First-principles data

1. hexagonal Rh3PrB2 [P6/mmm]: r²SCAN bare conduction-electron plasma energy E_p 4.93 eV, lowest of the three principal unscreened plasma energies 3.23 eV, ħω of the lowest plasmon 12.65 eV, plasmonic quality factor −ε_1/ε_2 at 633 nm 0.21, solar absorptance at zero transmittance 41 %, daylight transmittance of a 10 nm film 30 %
2. VMnGa2 [P4/mmm]: r²SCAN bare conduction-electron plasma energy E_p 3.33 eV, lowest of the three principal unscreened plasma energies 2.37 eV, ħω of the lowest plasmon 16.79 eV, solar absorptance at zero transmittance 44 %, daylight transmittance of a 10 nm film 23 %, hyperbolic spectral bandwidth Δ(ħω) 0.00 eV
3. tetragonal BiSn2Ca2 [P4/mbm]: r2SCAN+rVV10 bare conduction-electron plasma energy E_p 3.66 eV, lowest of the three principal unscreened plasma energies 3.43 eV, ħω of the lowest plasmon 12.99 eV, plasmonic quality factor −ε_1/ε_2 at 633 nm 0.48, solar absorptance at zero transmittance 43 %, daylight transmittance of a 10 nm film 26 %
4. Hf4AlSn [I422]: r²SCAN bare conduction-electron plasma energy E_p 3.39 eV, lowest of the three principal unscreened plasma energies 2.80 eV, ħω of the lowest plasmon 16.15 eV, solar absorptance at zero transmittance 48 %, daylight transmittance of a 10 nm film 28 %, hyperbolic spectral bandwidth Δ(ħω) 0.00 eV
5. tetragonal ScCa [P4/nmm]: r²SCAN bare conduction-electron plasma energy E_p 2.57 eV, lowest of the three principal unscreened plasma energies 1.38 eV, ħω of the lowest plasmon 10.54 eV, plasmonic quality factor −ε_1/ε_2 at 633 nm 0.93, solar absorptance at zero transmittance 38 %, daylight transmittance of a 10 nm film 48 %
6. tetragonal Bi2SnPd9 [P4/mmm]: r²SCAN bare conduction-electron plasma energy E_p 3.64 eV, lowest of the three principal unscreened plasma energies 3.17 eV, ħω of the lowest plasmon 20.52 eV, plasmonic quality factor −ε_1/ε_2 at 633 nm 0.25, solar absorptance at zero transmittance 38 %, daylight transmittance of a 10 nm film 15 %
7. MoPt6Al [P4/mmm]: r²SCAN bare conduction-electron plasma energy E_p 3.36 eV, lowest of the three principal unscreened plasma energies 2.56 eV, solar absorptance at zero transmittance 38 %, daylight transmittance of a 10 nm film 11 %, hyperbolic spectral bandwidth Δ(ħω) 0.00 eV, average interband dielectric loss factor ε″ over the 800–2500 nm band 42
8. La2Pd6As [R-3m]: r²SCAN bare conduction-electron plasma energy E_p 3.50 eV, lowest of the three principal unscreened plasma energies 3.18 eV, ħω of the lowest plasmon 10.64 eV, solar absorptance at zero transmittance 48 %, daylight transmittance of a 10 nm film 26 %, hyperbolic spectral bandwidth Δ(ħω) 0.00 eV
9. La2Ni3IrSb4 [P-4m2]: r²SCAN bare conduction-electron plasma energy E_p 3.40 eV, lowest of the three principal unscreened plasma energies 2.89 eV, ħω of the lowest plasmon 15.04 eV, solar absorptance at zero transmittance 46 %, daylight transmittance of a 10 nm film 30 %, hyperbolic spectral bandwidth Δ(ħω) 0.00 eV
10. tetragonal Pd9ScTe2 [P4/mmm]: r²SCAN bare conduction-electron plasma energy E_p 3.23 eV, lowest of the three principal unscreened plasma energies 2.10 eV, plasmonic quality factor −ε_1/ε_2 at 633 nm 0.02, solar absorptance at zero transmittance 41 %, daylight transmittance of a 10 nm film 19 %, hyperbolic spectral bandwidth Δ(ħω) 0.00 eV
11. HoCu4Au [F-43m]: r²SCAN bare conduction-electron plasma energy E_p 3.66 eV, ħω of the lowest plasmon 10.24 eV, solar absorptance at zero transmittance 38 %, daylight transmittance of a 10 nm film 25 %, average interband dielectric loss factor ε″ over the 800–2500 nm band 38
12. rhombohedral Ni4Zr3 [R-3]: r²SCAN bare conduction-electron plasma energy E_p 2.63 eV, lowest of the three principal unscreened plasma energies 2.34 eV, ħω of the lowest plasmon 15.64 eV, solar absorptance at zero transmittance 42 %, daylight transmittance of a 10 nm film 20 %, hyperbolic spectral bandwidth Δ(ħω) 0.00 eV
13. tetragonal PdRh2MgC [P4/mmm]: r²SCAN bare conduction-electron plasma energy E_p 2.36 eV, lowest of the three principal unscreened plasma energies 2.25 eV, ħω of the lowest plasmon 13.87 eV, plasmonic quality factor −ε_1/ε_2 at 633 nm 0.19, solar absorptance at zero transmittance 42 %, daylight transmittance of a 10 nm film 25 %
14. tetragonal Sn4AgMg5 [P4/mmm]: r²SCAN bare conduction-electron plasma energy E_p 8.38 eV, lowest of the three principal unscreened plasma energies 5.89 eV, ħω of the lowest plasmon 12.51 eV, plasmonic quality factor −ε_1/ε_2 at 633 nm 1.4, solar absorptance at zero transmittance 16 %, daylight transmittance of a 10 nm film 21 %
15. ScZrCoRu [P4mm]: r²SCAN bare conduction-electron plasma energy E_p 4.18 eV, ħω of the lowest plasmon 12.70 eV, solar absorptance at zero transmittance 47 %, daylight transmittance of a 10 nm film 22 %, hyperbolic spectral bandwidth Δ(ħω) 0.00 eV, average interband dielectric loss factor ε″ over the 800–2500 nm band 24
16. orthorhombic Mo4TaTi [Cmmm]: r²SCAN bare conduction-electron plasma energy E_p 6.41 eV, lowest of the three principal unscreened plasma energies 5.15 eV, ħω of the lowest plasmon 10.96 eV, solar absorptance at zero transmittance 36 %, daylight transmittance of a 10 nm film 15 %, hyperbolic spectral bandwidth Δ(ħω) 0.00 eV